First-principles data

- C5Hf4W (space group R-3m, no. 166), uniaxial [0001] strain of +2.4%, laterally clamped: DFT-PBEsol ⟨dNN⟩ 2.275 angstrom, minimum first-shell coordination distance d_min of C 2.224 angstrom, maximum distance from C to its first-shell neighbors 2.322 angstrom
- SSeTi (space group P63mc, no. 186), keeping the MoSSe lattice: PBE+D3(BJ) ⟨dNN⟩ 2.429 angstrom, mean bond length between the Ti site and its 6 nearest neighbours 2.459 angstrom
- O6PbSnTi2 (space group P4/mmm, no. 123), keeping the PbSnZr2O6 lattice: DFT-PBEsol ⟨dNN⟩ 2.234 angstrom, mean bond length between the Ti site and its 6 nearest neighbours 2.068 angstrom
- ordered NaCl0.6Br0.4 (space group Immm, no. 71), keeping the Ag5Cl3Br2 lattice: DFT-PBEsol ⟨dNN⟩ 2.730 angstrom, mean bond length between the Na site and its 6 nearest neighbours 2.773 angstrom
- MoPRu (space group P-62m, no. 189), keeping the ZrMoP lattice: DFT-PBEsol ⟨dNN⟩ 2.506 angstrom, mean bond length between the Ru site and its 11 nearest neighbours 2.817 angstrom
- CoHfSi2W (space group I-4m2, no. 119), biaxially strained by +3% in the (001) plane, cell otherwise fixed: DFT-PBEsol ⟨dNN⟩ 2.494 angstrom, minimum first-shell coordination distance d_min of W 2.431 angstrom, maximum distance from W to its first-shell neighbors 2.714 angstrom
- WMoP2As2 (space group Cm), +2% uniaxial strain along [001], other dimensions held: DFT-PBEsol ⟨dNN⟩ 2.370 angstrom, minimum first-shell coordination distance d_min of W 2.475 angstrom, maximum distance from W to its first-shell neighbors 2.603 angstrom
- AlB3N2P2, nanosheet, isotropic in-plane strain of +3%: DFT-PBEsol ⟨dNN⟩ 1.635 angstrom, height difference Δz between the highest and lowest atoms 3.229 angstrom, minimum first-shell coordination distance d_min of B 1.393 angstrom, maximum distance from B to its first-shell neighbors 1.750 angstrom
- Ge4Pb2SiSn (space group Amm2, no. 38), biaxially strained by +1.5% in the (010) plane, cell otherwise fixed: DFT (r2SCAN) ⟨dNN⟩ 2.582 angstrom, minimum first-shell coordination distance d_min of Sn 2.643 angstrom, maximum distance from Sn to its first-shell neighbors 2.683 angstrom
- CdNi2O4 (space group Fd-3m, no. 227), keeping the ZnNi2O4 lattice: DFT-PBEsol ⟨dNN⟩ 1.913 angstrom, mean bond length between the Cd site and its 4 nearest neighbours 2.051 angstrom
- ordered W0.75Mo0.25S2 (space group P-6m2, no. 187), biaxially strained by +2.25% in the (0001) plane, cell otherwise fixed: PBE+D3(BJ) ⟨dNN⟩ 2.421 angstrom, minimum first-shell coordination distance d_min of Mo 2.417 angstrom, maximum distance from Mo to its first-shell neighbors 2.417 angstrom
- GeHfO8Si2 (space group I-4m2, no. 119), keeping the HfSnSi2O8 lattice: DFT-PBEsol ⟨dNN⟩ 1.726 angstrom, mean bond length between the Ge site and its 8 nearest neighbours 2.155 angstrom
- GaNaSe2, nanosheet: DFT-PBEsol ⟨dNN⟩ 2.661 angstrom, height difference Δz between the highest and lowest atoms 6.286 angstrom, lattice parameter a 3.628 angstrom, mean bond length between the Na site and its 4 nearest neighbours 2.913 angstrom
- Ta2Al3 (space group P4/m), on the lattice of Ta2Ga3: DFT-PBEsol ⟨dNN⟩ 2.706 angstrom, mean bond length between the Al site and its 12 nearest neighbours 2.820 angstrom
- Nb7Pt6 (space group R-3m), on the lattice of Nb7Ni6: DFT-PBEsol ⟨dNN⟩ 2.529 angstrom, mean bond length between the Pt site and its 12 nearest neighbours 2.658 angstrom
- AlAsBBi (space group P3m1, no. 156), keeping the BAlAsSb lattice: DFT-PBE ⟨dNN⟩ 2.236 angstrom, mean bond length between the Bi site and its 3 nearest neighbours 2.375 angstrom
- HfSSe3Sn (space group P3m1, no. 156), biaxially strained by +2% in the (0001) plane, cell otherwise fixed: r2SCAN+D3(BJ) ⟨dNN⟩ 2.665 angstrom, minimum first-shell coordination distance d_min of Hf 2.678 angstrom, maximum distance from Hf to its first-shell neighbors 2.681 angstrom
- Al3As2Ga2P3 (space group Cm, no. 8), biaxially strained by -4.5% in the (100) plane, cell otherwise fixed: DFT-PBE ⟨dNN⟩ 2.329 angstrom, minimum first-shell coordination distance d_min of Al 2.316 angstrom, maximum distance from Al to its first-shell neighbors 2.413 angstrom
- As3CsPb4 (space group P4/mmm, no. 123), keeping the CsHg4As3 lattice: DFT (r2SCAN) ⟨dNN⟩ 2.961 angstrom, mean bond length between the Pb site and its 9 nearest neighbours 3.263 angstrom
- silver orthothioarsenite (space group R3c, no. 161), uniaxial [0001] strain of +3%, laterally clamped: DFT-PBEsol ⟨dNN⟩ 2.351 angstrom, minimum first-shell coordination distance d_min of As 2.302 angstrom, maximum distance from As to its first-shell neighbors 2.302 angstrom
- indium monochloride, nanosheet: DFT-PBE ⟨dNN⟩ 2.853 angstrom, height difference Δz between the highest and lowest atoms 3.400 angstrom, lattice parameter a 4.433 angstrom, mean bond length between the Cl site and its 5 nearest neighbours 3.116 angstrom
- GeO8Zr3 (space group R-3m, no. 166), keeping the HfZr3O8 lattice: DFT-PBEsol ⟨dNN⟩ 2.145 angstrom, mean bond length between the Ge site and its 8 nearest neighbours 2.122 angstrom
- BCd2O6V (space group R3, no. 146), keeping the Mg2BVO6 lattice: DFT-PBEsol ⟨dNN⟩ 1.643 angstrom, mean bond length between the Cd site and its 6 nearest neighbours 2.197 angstrom
- HfSe2Te2Zr, nanosheet, isotropic in-plane strain of +1.5%: DFT-PBEsol ⟨dNN⟩ 2.730 angstrom, height difference Δz between the highest and lowest atoms 3.312 angstrom, minimum first-shell coordination distance d_min of Te 2.887 angstrom, maximum distance from Te to its first-shell neighbors 2.909 angstrom
- CuGaS2 (space group P3m1), +2% biaxial strain in the (10-10) plane, other dimensions held: DFT-PBE ⟨dNN⟩ 2.308 angstrom, minimum first-shell coordination distance d_min of S 2.253 angstrom, maximum distance from S to its first-shell neighbors 2.455 angstrom
- gallium(III) antimonide, uniaxial [111] strain of +3%, laterally clamped: DFT-PBE ⟨dNN⟩ 2.707 angstrom, minimum first-shell coordination distance d_min of Sb 2.707 angstrom, maximum distance from Sb to its first-shell neighbors 2.744 angstrom
- Mg5Se2Te3 (space group C2/m), +2.25% shear strain between [100] and [010]: DFT-PBE ⟨dNN⟩ 2.798 angstrom, minimum first-shell coordination distance d_min of Mg 2.719 angstrom, maximum distance from Mg to its first-shell neighbors 3.059 angstrom
- BInP2 (space group R3m, no. 160), keeping the GaBP2 lattice: DFT-PBE ⟨dNN⟩ 2.050 angstrom, mean bond length between the In site and its 4 nearest neighbours 2.366 angstrom
- CdLi2Mn3O8 (space group R-3m, no. 166), biaxially strained by +3% in the (11-20) plane, cell otherwise fixed: DFT-PBE ⟨dNN⟩ 1.940 angstrom, minimum first-shell coordination distance d_min of O 1.886 angstrom, maximum distance from O to its first-shell neighbors 1.978 angstrom
- NbTaCSi (space group Pmm2), on the lattice of NbWCSi: DFT-PBEsol ⟨dNN⟩ 2.308 angstrom, mean bond length between the Ta site and its 4 nearest neighbours 2.185 angstrom
- K2HfF6 (space group C2/c), +2% biaxial strain in the (001) plane, other dimensions held: DFT-PBEsol ⟨dNN⟩ 2.211 angstrom, minimum first-shell coordination distance d_min of Hf 2.034 angstrom, maximum distance from Hf to its first-shell neighbors 2.200 angstrom
- Al2As3Ga2Sb (space group Cm, no. 8), biaxially strained by +2.25% in the (010) plane, cell otherwise fixed: DFT-PBE ⟨dNN⟩ 2.546 angstrom, minimum first-shell coordination distance d_min of Ga 2.513 angstrom, maximum distance from Ga to its first-shell neighbors 2.690 angstrom